EAM (force field) gives WMo₂Pt₂ (I4mm) (remark: doubtful: it relaxed to a cell whose proportions differ from the given one's by over 8%) a compression modulus of 242 GPa. DFT-r2SCAN gives Sr₂CuGe (R3m) (remark: doubtful: differences from other cells or methods may come from unequal k-meshes, smearings or other settings) a compression modulus of 22 GPa. PET-OMat-S (machine-learned potential) predicts that Y5CoAu4 (P4/mmm) has a compression modulus of 83 GPa. DFT-PBEsol predicts that Pt2Ag (I4/mmm) has a compression modulus of 217 GPa. PET-OMat-S (machine-learned potential) gives Zr2CoPdSi2 (C2/m) a compression modulus of 162 GPa. DFT-PBEsol gives CaAuAs (P-6m2) a compression modulus of 68 GPa. PET-OMAD-S (machine-learned potential) predicts that Pd₅PbP (P4/mmm) has a compression modulus of 158 GPa. PET-OMat-S (machine-learned potential) gives Al₃NbMo₄ (P4/mmm) a compression modulus of 163 GPa. DFT-PBEsol gives TiCoGe (P6₃mc) a compression modulus of 167 GPa. HISS gives LaPt (P6₃/mmc) a compression modulus of 88 GPa. PET-OMat-S (machine-learned potential) gives Ru₈Sn (I4/mmm) a compression modulus of 248 GPa. SevenNet-0 (machine-learned potential) predicts that Co₇Au (Fm3̄m) (remark: doubtful: the cell is unstable against strain in DFT) has a compression modulus of 185 GPa.